Simulation summary

When the aqueous half-reaction [Ru(NH3)4(H2O)2]⁴⁺ + e⁻ ⇌ [Ru(NH3)4(H2O)2]³⁺ is calculated with ωB97M-V/SMD//B3LYP-D4 with no outer waters and a literature proton hydration energy (remark: this method missed its lab check; the method's mean absolute error on like measurements is 0.49 V), the standard reduction potential vs SHE is 2.98 V.

We ran r2SCAN-D4/SMD//B3LYP-D4 with no outer waters and a literature proton hydration energy on the one-electron reduction of aqueous [VCl5(H2O)] to [VCl5(H2O)]⁻ (remark: the same calculation in ωB97M-V/SMD missed its lab check; the method's mean absolute error on like measurements is 0.26 V) and found that its standard reduction potential vs SHE is 1.73 V.